DFT results

| Crystal | Case | Method | Result |
|---|---|---|---|
| antipolar orthorhombic (Pbca) Hf0.5Zr0.5O2 with La on 6.25% of the cation sites and W on 3.12% of the cation sites | stress-free, one quasi-random Zr15Hf14La2WO64 cell | r2SCAN+rVV10 | volume per cation site 33.93 Å³ |
| polar orthorhombic (Pca21) HfO$_2$ with Ba on 3.12% of the cation sites and Mo on 3.12% of the cation sites | zero stress, single Hf$_{30}$BaMoO$_{64}$ SQS, homogeneous polarization switching via the tetragonal phase | r2SCAN+rVV10 | volume per cation site (at the transition state) 34.05 Å³; calculated band gap (at the transition state) 2.38 eV |
| ZrO$_2$ + 6.25 at.% Pr (cation basis), orthorhombic Pbca, antipolar, with 1.56% of O sites empty to balance the dopant charge | fully relaxed, single Zr$_{30}$Pr$_2$O$_{63}$ SQS | r2SCAN+rVV10 | volume per cation site 34.24 Å³ |
| zinc-doped Hf$_{0.5}$Zr$_{0.5}$O$_2$ in the polar Pca2_1 phase, Zn on 3.12% of cation sites with compensating V_O on 1.56% of O sites | (111) film, -2% biaxial strain, one Zr$_{16}$Hf$_{15}$ZnO$_{63}$ SQS, lowest-barrier unconstrained switching path found, 32 f.u. | r2SCAN+rVV10 | volume per cation site (at the transition state) 33.15 Å³; calculated band gap (at the transition state) 4.08 eV |